Calculated properties

Calculations on rupture of the Si–O bond of Si(OSiH3)F2-OSiH3 (a molecular model of SiO2) on attack by acetic acid in water (associative attack at 1 molar etchant, with 3 more water molecules included explicitly) with ωB97M-V/C-PCM//B3LYP-D4 (remark: this method missed its lab check; the change with temperature is unreliable) yield a log₁₀(k_TST/s⁻¹) per bond (80 °C, [etchant] = 1 M) of -0.7. With LC-ωPBE-D3(BJ)/SMD//B3LYP-D4, we obtain for the wet-etch step in which aqueous F⁻ breaks the Ge-N bond of Ge(OH)3-NHGe(OH)3 (a surface cluster model of surface-oxidized germanium nitride) (associative attack at 1 molar etchant, with 3 more water molecules included explicitly) (remark: this method missed its lab check; the change with temperature is unreliable) a log₁₀(k_TST/s⁻¹) per bond (80 °C, [etchant] = 1 M) of 2.3. Calculations on aqueous-phase rupture of the Si–O linkage by the OH⁻ ion in gallium silicate modeled as the cluster Si(OH)3-OGa(OH)2(H2O) (associative attack at 1 molar etchant, with 3 more water molecules included explicitly) with r²SCAN-D4/SMD//B3LYP-D4 (remark: this method missed its lab check; the change with temperature is unreliable; the metal has fewer neighbors than in many solids, so may react far more easily than its film; the metal may hold too few waters; forms with a further bridge, which can be much lower, were left out) yield a log₁₀(k_TST/s⁻¹) per bond (80 °C, [etchant] = 1 M) of -1.7. Calculations on attack of OH⁻ in water that cleaves the Si–N bond at the SiF-NH corner of a Si4(NH)6 cage (a model of silicon nitride with the other corners H-capped) (associative attack at 1 molar etchant, with 3 more water molecules included explicitly) with LC-ωPBE-D3(BJ)/SMD//B3LYP-D4 (remark: this method missed its lab check; the change with temperature is unreliable; ωB97M-V's Si-N barriers are far below those from measured etch rates) yield a log₁₀(k_TST/s⁻¹) per bond (80 °C, [etchant] = 1 M) of 2.8. Calculations on the aqueous cleavage of the B-N bond of B(OH)2-NHB(NH2)2 (a cluster model of boron nitride) by water (3 further explicit waters, in pure water, associative path) with PBE0-D3(BJ)/SMD//B3LYP-D4 (remark: this method missed its lab check; the change with temperature is unreliable) yield a log₁₀(k_TST/s⁻¹) per bond (pure H₂O, 80 °C) of -0.2 and a log₁₀(k_TST/s⁻¹) per bond (pure H₂O, 160 °C) of 0.4. With r²SCAN-D4/SMD//B3LYP-D4, we obtain for aqueous peracetic acid oxidation of the Ge-Si bond in a Ge(OSiH3)3-SiH3 cluster representing SiGe with a native oxide layer (3 extra explicit H2O, [etchant] = 1 M, multistep oxidation pathway) (remark: this method missed its lab check; the change with temperature is unreliable; ωB97M-V's barriers for Ge and SiGe are far above those from measured etch rates) a log₁₀(k_TST/s⁻¹) per bond (80 °C, [etchant] = 1 M) of 5.8. With ωB97M-V/C-PCM//B3LYP-D4, we obtain for the aqueous Sc(OH)2(H2O)-OSc(OH)2(H2O) + HF + H3O⁺ reaction (Sc–O cleavage, Sc2O3 cluster model) (pathway with the new ligand coordinating to the metal first, 3 additional explicit waters, preformed etchant complex at 1 mol/L) (remark: this method missed its lab check; the change with temperature is unreliable; the metal has fewer neighbors than in many solids, so may react far more easily than its film; the metal may hold too few waters; ωB97M-V's barriers on metals are below measured ones; forms with a further bridge, which can be much lower, were left out) a common logarithm of the transition-state theory (TST) rate per bond per second with 1 molar pre-associated etchant at 80 °C of 2.2. With r²SCAN-D4/SMD//B3LYP-D4, we obtain for H3PO4-mediated Ge–O cleavage of Ge(OH)3-OSiH3 in water (cluster model for the oxide of SiGe) (associative attack at 1 molar etchant, with 3 more water molecules included explicitly) (remark: this method missed its lab check; the change with temperature is unreliable) a log₁₀(k_TST/s⁻¹) per bond (80 °C, [etchant] = 1 M) of 6.7 and a log₁₀(k_TST/s⁻¹) per bond (160 °C, [etchant] = 1 M) of 5.8. With r²SCAN-D4/SMD//B3LYP-D4, we obtain for the aqueous cleavage of the Si-Si bond of SiH2-SiH2 in the ring SiH2(SiH2)3 (a cluster model of amorphous silicon) by OH⁻ (3 further explicit waters, etchant at 1 mol/L, direct path with no adduct) (remark: this method missed its lab check; the change with temperature is unreliable) a log₁₀(k_TST/s⁻¹) per bond (80 °C, [etchant] = 1 M) of 3.9. Calculations on Si nitride Si-N bond cleavage by OH⁻ (Si(NHSiH3)(OH)2-NHSiH3 cluster, aqueous phase) (associative attack at 1 molar etchant, with 3 more water molecules included explicitly) with LC-ωPBE-D3(BJ)/SMD//B3LYP-D4 (remark: this method missed its lab check; the change with temperature is unreliable; ωB97M-V's Si-N barriers are far below those from measured etch rates) yield a log₁₀(k_TST/s⁻¹) per bond (80 °C, [etchant] = 1 M) of 2.3. With ωB97M-V/C-PCM//B3LYP-D4, we obtain for the aqueous cleavage of the Ge-F bond of [GeF5-F]²⁻ by water (helped by HF) (3 additional explicit water molecules, 1 M etchant, dissociative pathway) (remark: this method missed its lab check; the change with temperature is unreliable; continuum solvation is poor at so high a charge) a log₁₀(k_TST/s⁻¹) per bond (80 °C, [etchant] = 1 M) of -1.6. Calculations on the aqueous cleavage of the Sn-O bond of Sn(OH)3-OIn(OH)2(H2O) (a cluster model of an oxide of In, Ga, Zn or Sn, such as IGZO or ITO) by water (hydrolysis in pure water, 3 additional explicit water molecules) with r²SCAN-D4/SMD//B3LYP-D4 (remark: this method missed its lab check; the change with temperature is unreliable; the metal has fewer neighbors than in many solids, so may react far more easily than its film; the metal may hold too few waters; ωB97M-V's barriers on metals are below measured ones; forms with a further bridge, which can be much lower, were left out) yield a log₁₀(k_TST/s⁻¹) per bond (pure H₂O, 80 °C) of 5.4 and a log₁₀(k_TST/s⁻¹) per bond (pure H₂O, 160 °C) of 6.7.